Calculated properties

Substitutional Mg on the Zr site complexed with an O monovacancy in m-ZrO2 (charge -1, spin 1/2, on the O site with 3 Zr at a mean 2.09 Å, about C1 symmetry, nucleus: Zr with 7 O at 2.06 to 2.27 Å, 3.4 Å from the atom with the most spin) was studied in r2SCAN on HSE06 geometries (remark: hardly checked against measurements for such a metal; the orbital term is left out, and may be large; the isotropic part lacks core polarization; in a test radical the isotropic part was over 25% off the all-electron value), where its axial hyperfine parameter b of ⁹¹Zr (defined by A∥ = a + 2b) equals 0.49 MHz.